First-principles data

Calculations on ZrLi4S4 [I-42m, no. 121] with GGA-PBEsol yield a photon energy at which the absorption coefficient reaches 10 μm⁻¹ of 3.486 eV, a reflectance R at λ = 589 nm of 17.19 %, a refractive index at 589 nm of 2.416, a k (589 nm) of 0.000, a refractive index at 193 nm of 1.705 and a k (193 nm) of 1.104.

With GLLB-SC, we obtain for CSe2 [Pnma, no. 62] a calculated band gap of 3.76 eV.

With HSE06+D3, we obtain for COSe [R3m, no. 160] (+4.5% biaxial strain in the (10-10) plane) (remark: doubtful) a harmonic mean of the directional hole effective masses of 2.791 m_e.

With GGA-PBEsol, we obtain for Cu2TeS [Cmc21, no. 36] (remark: without LO-TO splitting) a highest phonon wavenumber at q = 0 (without LO–TO splitting) of 304 cm^-1.

Calculations on CrCoCl6 [R-3, no. 148] with GGA-PBEsol yield a reflectance R at λ = 589 nm of 27.61 %, a refractive index at 589 nm of 2.513, a k (589 nm) of 1.242, a refractive index at 193 nm of 1.639 and a k (193 nm) of 0.337.

Calculations on Y2ZrC3 [P-3m1] (on the lattice of Y2ZrN3) with WC yield a density of states within about 0.2 eV of the Fermi energy of 0.567 states/eV per atom.

With HSE06+D3, we obtain for C4H12I4N2 [P-1, no. 2] (remark: doubtful) an average electron effective mass of 1.40 m_e.

Calculations on Ni3Ir5 [I-4m2, no. 119] (-2.4% biaxial strain in the (001) plane, other dimensions held) with r²SCAN+rVV10 yield a density of states within about 0.2 eV of the Fermi energy of 1.400 states/eV per atom.

With GGA-PBEsol, we obtain for Ba3Sc4O9 [R-3] (-3% biaxial strain in the (0001) plane, other dimensions held) a calculated band gap of 3.54 eV.

Calculations on Cu2AuGeTe4 [P1, no. 1] with SevenNet-0 (machine-learned potential) yield a bulk modulus B_0 of 51 GPa.

With r²SCAN, we obtain for FeHfBC [P4/nmm, no. 129] (+1.5% biaxial strain in the (001) plane) (remark: not the ground state) a magnetic moment of 0.39 μB per atom.

Calculations on In4NAs3 [P3m1, no. 156] with r²SCAN yield a calculated band gap of 0.00 eV.

Calculations on AlPt2 [Pmma, no. 51] (+3% biaxial strain in the (001) plane) with WC yield a calculated band gap of 0.00 eV.

With HSEsol, we obtain for Fe5ZrSc4 [P4/mmm, no. 123] (at 4 GPa) (remark: doubtful) a calculated band gap of 0.00 eV.

With rVV10, we obtain for C10H8N6 [P21/c, no. 14] (+3.38% shear strain between [100] and [010]) an average electron effective mass of 3.23 m_e.

With GGA-PBEsol, we obtain for Ru5Ir4 [I4/mmm, no. 139] a density of states within about 0.2 eV of the Fermi energy of 0.986 states/eV per atom.

With LDA, we obtain for GeH3Cl [Cmc21, no. 36] (on the lattice of SiH3Cl) an average electron effective mass of 0.55 m_e.

With r²SCAN, we obtain for Mo2VSi3C6 [P3m1, no. 156] (+1% uniaxial strain along [1-100]) a density of states within about 0.4 eV of the Fermi energy of 0.299 states/eV per atom, an E(ε) − E(0) of 1.051 meV atom⁻¹ and a σ (uniaxial, tension positive) of 3.058 GPa.

With r²SCAN, we obtain for AgCu2Sn5 [Cm] a volumetric mass density of 7.812 g/cm³, an average nearest-neighbor distance ⟨d_NN⟩ of 2.797 angstrom, a cell length a of 8.355 angstrom, a unit-cell parameter b of 3.242 angstrom, a length of lattice vector c of 13.17 angstrom and a lattice angle β of the conventional cell of 99.21 deg.

With HSE06+D3, we obtain for SiCl3 [R-3, no. 148] (at 1 GPa) a change in cell volume of -12.12 %.

Calculations on B2AsP [P-4m2, no. 115] with HSE yield a calculated lowest direct band-gap energy E_dir of 1.580 eV, a G_VRH of 156.1 GPa, an aggregate Young's modulus Y (VRH) of 352.8 GPa, a C11 of 380.8 GPa, a C12 of 21.27 GPa and a C13 of 73.89 GPa.

Calculations on Ga2B4As3Sb3 [P3m1] with PET-OMAD-S+D3(BJ) (machine-learned potential) (remark: without LO-TO splitting) yield a highest phonon wavenumber at q = 0 (without LO–TO splitting) of 657 cm^-1.

With PBEsol+DMFT, we obtain for InFeLu2 [P4/mmm, no. 123] (on the lattice of Sc2FeIn) a largest long-lived d-shell local moment in the paramagnetic state of 0.226 Bohr magnetons, a maximum equal-time d-shell moment of 1.656 Bohr magnetons and an effective mass enhancement of 1.235.

With r²SCAN, we obtain for Pb2RhHf6 [P-62m, no. 189] (+2% uniaxial strain along [0001]) (remark: doubtful) an E(ε) − E(0) of 2.362 meV atom⁻¹.

With r²SCAN, we obtain for SbGa5N5As [P3m1, no. 156] a density of states within about 0.4 eV of the Fermi energy of 0.072 states/eV per atom.

Calculations on Zn2Cd3STe4 [R3m, no. 160] with HSE yield an average electron effective mass of 0.14 m_e.

Calculations on Ti2W3Si2C7 [R3m, no. 160] (at 6 GPa) with r²SCAN yield a calculated band gap of 0.00 eV.

Calculations on face-centered cubic Ar (+1.6% biaxial strain in the (111) plane) with DSH (remark: doubtful: the differences between the cells may be largely numerical noise or rounding) yield a calculated lowest direct band-gap energy E_dir of 14.76 eV. In the lab, unstrained Ar (fcc, Fm-3m) shows a band gap of 14.2 eV.

With vdW-DF2, we obtain for FeWCl7 [P1] a magnetic moment of 0.33 μB per atom.

With mBEEF, we obtain for LiKCsSb [P21/m, no. 11] a harmonic mean of the directional hole effective masses of 1.980 m_e.

With GGA-PBEsol, we obtain for MnCo3Fe4 [I4/mmm, no. 139] a density of states within about 0.2 eV of the Fermi energy of 0.941 states/eV per atom, a DOS spin polarization near E_F of 23.00 % and a largest on-site spin moment of 2.556 Bohr magnetons.

With r²SCAN, we obtain for Ag3K3As2 [R-3m, no. 166] a calculated lowest direct band-gap energy E_dir of 1.385 eV.